* GeRb2Se3 in C2/m, -1.6% uniaxial strain along [001]: PBEsol CBM effective mass 0.98 m_e
* Hf3O8Ti in Amm2: PBE (remark: doubtful) CBM effective mass 1.51 m_e
* AlNa3P2 in C2/c: r²SCAN CBM effective mass 0.49 m_e
* AlGaN2 in P3m1, +1.5% biaxial strain in the (11-20) plane: PBE CBM effective mass 0.21 m_e
* Bi2SeTe2, nanosheet, +1% biaxial strain in its plane: PBE+D3(BJ) CBM effective mass 0.09 m_e
* Mo4SSe7 in Pm, -1.2% uniaxial strain along [100]: rev-vdW-DF2 (remark: doubtful) CBM effective mass 0.58 m_e
* cubic AsB: GLLB-SC CBM effective mass 0.29 m_e
* AgCl6Rb2Sb in Fm-3m, +2.4% biaxial strain in the (111) plane, other dimensions held: r2SCAN+D3(BJ) CBM effective mass 0.37 m_e
* GeO4Si in P2_1, +3% uniaxial strain along [100]: MS2 CBM effective mass 0.57 m_e
* Cl8ScTa in P2, +4.5% shear strain between [010] and [100]: PBE CBM effective mass 2.74 m_e
* LiNa5S6 in Amm2: r²SCAN CBM effective mass 0.38 m_e
* NbO4Y in P-4m2: r²SCAN (remark: doubtful) CBM effective mass 0.69 m_e
* ScGe2SbTe5 in P3m1: LDA (remark: doubtful: the gap is so narrow that the bands may be inverted) CBM effective mass 0.18 m_e
* C8Si7Sn in Pm, +3% shear strain between [010] and [100]: GFN1-xTB (tight binding) CBM effective mass 0.54 m_e
* 15R-CSi, -0.5% uniaxial strain along [0001]: WC CBM effective mass 0.35 m_e [expt.: unstrained CSi (15R, R3m): electron mass = 1 m_e]
* As3Ga4P in Amm2, +1.5% biaxial strain in the (001) plane: PBEsol CBM effective mass 0.04 m_e [expt.: GaP0.25As0.75 (alloy, F-43m): electron mass = 0.15 m_e (5.7e+18 carriers per cm³, 300 K, n-type, reflectivity and Faraday rotation)]
* O2Ti-II, +1.6% uniaxial strain along [001]: GFN1-xTB (tight binding) (remark: doubtful) CBM effective mass 3.69 m_e [expt.: unstrained O2Ti (anatase, I41/amd): electron mass = 1 m_e (single crystal)]
* LaLuO3 in P3m1: PBEsol CBM effective mass 1.11 m_e
* AlGaO6Se in P-42_1m: PBE CBM effective mass 0.26 m_e
* AgGaLa4O8 in C2/m: PBE CBM effective mass 0.54 m_e
* Ga5In3N8 in P3m1: PBE (remark: doubtful: the gap is so narrow that the bands may be inverted) CBM effective mass 0.06 m_e
* ScBN2 in Pmmn, on the lattice of AlBN2: rev-vdW-DF2 CBM effective mass 0.65 m_e
* InSe, nanosheet, +1% uniaxial strain along a shortest lattice vector: LDA (VWN) CBM effective mass 0.31 m_e
* WS2 in P63/mmc, +0.75% uniaxial strain along [1-100]: PBE+D3(BJ) (remark: doubtful) CBM effective mass 0.52 m_e
* monoclinic HfO2 in P21/c: GLLB-SC CBM effective mass 1.42 m_e
* Nb2S5 in Pmmn: r²SCAN CBM effective mass 0.78 m_e
* CdNb2S7Zn in C2, -0.75% biaxial strain in the (001) plane: PBEsol (remark: doubtful) CBM effective mass 1.26 m_e
* MgO3Si in Cm, at 5 GPa: r²SCAN CBM effective mass 0.41 m_e
* AlBi2O6Sc in P-6m2: PBEsol CBM effective mass 0.29 m_e
* MoSe8W3 in Pmm2, +3% biaxial strain in the (010) plane, other dimensions held: optB88-vdW CBM effective mass 0.62 m_e
* SSe5Sn3 in P3m1: optB88-vdW (remark: doubtful) CBM effective mass 0.30 m_e
* S2SeZn3 in P3m1, at 1.5 GPa: PBEsol CBM effective mass 0.15 m_e